First-principles data

r2SCAN+D3(BJ) run on C42H24N16O2 [P-1] finished: G_VRH = 5.89 GPa, VRH-averaged elastic modulus E = 15.62 GPa, Poisson's ratio (Voigt–Reuss–Hill average) = 0.327
MACE-MPA-0 (machine-learned potential) run on ZrW3Si2 [Fmm2] finished: bulk elastic modulus = 267 GPa
SevenNet-0 (machine-learned potential) run on CaZn7O12 (calcium zinc oxide) [Im-3], +3% (001) biaxial strain, out-of-plane dimension fixed finished: energy relative to the unstrained structure = 14.03 meV per atom, average in-plane stress (tensile positive) = 6.325 GPa
r²SCAN run on Hg2SSe2Te2Zn3 [P1], ordering with P1 symmetry, 59% of pairs unlike (remark: doubtful: it includes the strain energy of another functional's geometry) finished: formation energy per atom = -0.53 eV per atom